First-principles data

## ferroelectric NbLiO3 in R3c, Cu interstitial defect (Cu(i)), under the most favourable growth conditions for the dopant, Δμ_Cu = 0 eV relative to the elemental phase
r2SCAN with HSE06 band edges results
remark: a lower state may be missing; not checked against measurements
ΔE_f(q = 0) with the Fermi energy at the VBM: 2.98 eV

## tausonite (TiSrO3), W interstitial defect (W(i)), under the most favourable growth conditions for the dopant, Δμ_W = 0 eV relative to the elemental phase
r2SCAN with HSE06 band edges results
remark: a lower state may be missing; an unsure finite-size correction; not checked against measurements
ΔE_f(q = +6) with the Fermi energy at the VBM: -9.06 eV
formation energy for E_F in the middle of the band gap: 0.94 eV